Simulation summary

We ran RPBE-D3//r2SCAN+rVV10 on WCl5 adsorbed on Ge(100)-(2×1), with one Cl on each dimer atom (coverage 0.78 per nm², intact) (remark: not checked against measurements) and found that its adsorption energy (negative if bound) is -0.21 eV.

When CF2 on wurtzite ZnO(0001) fluorinated with 5.6 nm⁻² bridging F (associative (non-dissociative) adsorption at 0.92 nm⁻²) is calculated with r2SCAN+rVV10 (remark: not checked against measurements; the slab has an unscreened polarization field; a bond of the surface opens), the adsorption energy (negative if bound) is -2.31 eV.

When NiCp2 adsorbed on Ni/Si-terminated NiSi(111) precovered with 5.2 CH3 per nm² (slab cell with a surface area of 1.54 nm²) is calculated with rev-vdW-DF2 (remark: this method missed its lab check on clean surfaces), the adsorption energy (negative if bound) is -0.54 eV and the change in adsorption energy from the clean surface (positive if weaker) is 1.37 eV.

When CH3CH2I adsorbed on an Ir(111) slab already carrying 2.5 Me-amd per nm² (1.61 nm² cell, Me-amd: N,N'-dimethylacetamidinate) is calculated with r2SCAN+rVV10//rev-vdW-DF2 (remark: the same calculation in rev-vdW-DF2 missed its lab check on clean surfaces), the adsorption energy (negative if bound) is -0.91 eV.

We ran ωB97M-V//r2SCAN+rVV10 on OH on clean GaP(110) (associative (non-dissociative) adsorption at 0.80 nm⁻²) (remark: the same calculation in r2SCAN+rVV10 missed its lab check) and found that its adsorption energy (negative if bound) is -2.35 eV.

We ran r2SCAN+rVV10//rev-vdW-DF2 on Ru(dmbd)(CO)3 adsorbed on Ru(0001) precovered with 7.5 CO per nm² (1.59 nm² cell, dmbd: 2,3-dimethylbutadiene) (remark: the same calculation in rev-vdW-DF2 missed its lab check on clean surfaces) and found that its adsorption energy (negative if bound) is -3.93 eV.

We ran RPBE//rev-vdW-DF2 on atomic Cl on NiSi2(111), Si termination, precovered by 15.6 Si per nm² (slab cell with a surface area of 1.15 nm²) (remark: the same calculation in rev-vdW-DF2 missed its lab check on clean surfaces) and found that its adsorption energy (negative if bound) is -3.04 eV and its change in adsorption energy from the clean surface (positive if weaker) is 0.17 eV.

When CH3CH(CH3)OH adsorbed on Mo(110) precovered with 10.7 CO per nm² (1.12 nm² cell) is calculated with rev-vdW-DF2 (remark: this method missed its lab check on clean surfaces), the adsorption energy (negative if bound) is -0.25 eV.

We ran ωB97M-V//r2SCAN+rVV10 on H2 on clean GaAs(110) (associative (non-dissociative) adsorption at 0.74 nm⁻²) (remark: the same calculation in r2SCAN+rVV10 missed its lab check) and found that its adsorption energy (negative if bound) is -0.12 eV.

We ran HSE06-D3//r2SCAN+rVV10 on SiMe3(NMe2) adsorbed on α-cristobalite SiO2(101) with 4.9 NH2 per nm² (associative (non-dissociative) adsorption at 0.61 nm⁻²) (remark: not checked against measurements; the surface is metastable, as it has a lower form) and found that its adsorption energy (negative if bound) is -0.71 eV.

We ran optB88-vdW//rev-vdW-DF2 on Ti(CH3)2Cp2 adsorbed on Si-terminated C54-TiSi2(111) precovered with 2.8 (Cp) per nm² (1.82 nm² cell) (remark: the same calculation in rev-vdW-DF2 missed its lab check on clean surfaces) and found that its adsorption energy (negative if bound) is -0.96 eV and its change in adsorption energy from the clean surface (positive if weaker) is -0.15 eV.

We ran r2SCAN+rVV10//rev-vdW-DF2 on adsorbed Al(CH3)3 on dmap-precovered (2.4 nm⁻²) Al/Ni-terminated NiAl(110) (1.64 nm² cell, dmap: 1-dimethylamino-2-propoxide) (remark: the same calculation in rev-vdW-DF2 missed its lab check on clean surfaces; the layer has a lower arrangement that the search missed) and found that its adsorption energy (negative if bound) is -0.43 eV.

We ran optB88-vdW//rev-vdW-DF2 on MoF6 adsorbed on Si-terminated Mo3Si(110) precovered with 7.4 Cl per nm² (slab cell with a surface area of 1.35 nm²) (remark: the same calculation in rev-vdW-DF2 missed its lab check on clean surfaces; the layer rearranges into a higher form than its reference, and a lower one may exist) and found that its adsorption energy (negative if bound) is -1.04 eV and its change in adsorption energy from the clean surface (positive if weaker) is 1.18 eV.

We ran HSE06-D3//r2SCAN+rVV10 on NF3 adsorbed on aminated monoclinic HfO2(001), with 3.8 bridging NH2 and 3.8 bridging OH per nm² (coverage 0.95 per nm², intact) (remark: not checked against measurements; the surface is metastable, as it has a lower form; at best metastable, as a reacted form is lower in r2SCAN+rVV10) and found that its adsorption energy (negative if bound) is -0.24 eV.

We ran RPBE//rev-vdW-DF2 on Al(CH3)3 on Al/Sc-terminated Al3Sc(111) with 5.2 preadsorbed I atoms/nm² (slab cell with a surface area of 1.16 nm²) (remark: the same calculation in rev-vdW-DF2 missed its lab check on clean surfaces) and found that its adsorption energy (negative if bound) is 0.43 eV.

We ran optB88-vdW//rev-vdW-DF2 on SiH3Cl adsorbed on Si-terminated TaSi2(10-12) precovered with 15.7 F per nm² (slab cell with a surface area of 1.53 nm²) (remark: the same calculation in rev-vdW-DF2 missed its lab check on clean surfaces; the surface itself rearranges; the layer rearranges into a lower form than its reference; an adsorbed state may be short-lived; it may split as it lands; the layer has a lower arrangement that the search missed; the search may have missed a lower arrangement of the layer; may include a further rebuilding of the surface) and found that its adsorption energy (negative if bound) is -0.51 eV.

When adsorbed AlCl3 on θ-CuAl2(101) with mixed Al/Cu termination is calculated with RPBE//rev-vdW-DF2 (remark: the same calculation in rev-vdW-DF2 missed its lab check), the adsorption energy (negative if bound) is -0.78 eV and the formation energy (against Al(s), HCl(g) and H2(g)) is -3.67 eV.

When TiCpCl3 adsorbed on Al-terminated γ-TiAl(110) precovered with 6.6 H per nm² (slab cell with a surface area of 1.37 nm²) is calculated with r2SCAN+rVV10//rev-vdW-DF2 (remark: the same calculation in rev-vdW-DF2 missed its lab check on clean surfaces; the energy of spin polarization is rev-vdW-DF2's; the layer rearranges into a lower form than its reference; the slab's lower magnetic state isn't used), the adsorption energy (negative if bound) is -1.85 eV.

We ran RPBE//rev-vdW-DF2 on H2 adsorbed on Al-terminated RuAl(100) precovered with 7.4 CH3 per nm² (1.07 nm² cell) (remark: the same calculation in rev-vdW-DF2 missed its lab check on clean surfaces; a stray imaginary mode, so a lower structure may lie near) and found that its adsorption energy (negative if bound) is 0.01 eV and its change in adsorption energy from the clean surface (positive if weaker) is 0.00 eV.

When SiMe3(NHSiMe3) adsorbed on Si(110), with one H on each top Si atom (associative (non-dissociative) adsorption at 0.80 nm⁻²) is calculated with ωB97M-V//r2SCAN+rVV10 (remark: not checked against measurements), the adsorption energy (negative if bound) is -0.54 eV.

When RuO4/monolayer WS2, freestanding (associative (non-dissociative) adsorption at 0.72 nm⁻²) is calculated with HSE06-D3//r2SCAN+rVV10 (remark: not checked against measurements), the adsorption energy (negative if bound) is -0.57 eV.

We ran rev-vdW-DF2 on AlCpCl2 adsorbed on Al-terminated Ni2Al3(10-11) (remark: this method missed its lab check) and found that its adsorption energy (negative if bound) is -2.46 eV and its formation energy (against Al(s), CH4(g), HCl(g) and H2(g)) is 1.19 eV.

When H2O adsorbed on Si-terminated IrSi(011) (axes b < a < c) precovered with 5.1 OH per nm² (slab cell with a surface area of 1.57 nm²) is calculated with r2SCAN+rVV10//rev-vdW-DF2 (remark: the same calculation in rev-vdW-DF2 missed its lab check on clean surfaces), the adsorption energy (negative if bound) is -0.79 eV.

When atomic I adsorbed on Co/Si-terminated CoSi(100) precovered with 1.3 iPr-amd per nm² (1.56 nm² cell, iPr-amd: N,N'-diisopropylacetamidinate) is calculated with optB88-vdW//rev-vdW-DF2 (remark: the same calculation in rev-vdW-DF2 missed its lab check on clean surfaces), the adsorption energy (negative if bound) is -2.77 eV.